| compound | space group | case | functional | result |
|---|---|---|---|---|
| Ti₂NiAg | P4mm, #99 | - | LDA | density of states within about 0.2 eV of the Fermi level 0.608 states/eV per atom; mean Fermi velocity 3.320 10⁵ m/s |
| A15 V3Pt | Pm-3n | -1.5% uniaxial strain along [110] | HISS | density of states within about 0.2 eV of the Fermi level 0.804 states/eV per atom; energy relative to the unstrained cell 2.512 meV/atom; uniaxial stress, positive in tension -4.229 GPa |
| V₃Ir₅ | Amm2, #38 | - | r2SCAN-L | density of states within about 0.2 eV of the Fermi level 0.799 states/eV per atom |
| Ti₂Rh | I4/mmm, #139 | -1% isotropic strain within the (100) plane | PBEsol | density of states within about 0.2 eV of the Fermi level 0.482 states/eV per atom; mean Fermi velocity 4.070 10⁵ m/s; energy relative to the unstrained cell 2.798 meV/atom; mean in-plane stress, positive in tension -2.985 GPa |